We ran DFT-PBE on HfTiV2Se8 in Cmm2 and found that its heat of formation is -0.79 eV/atom.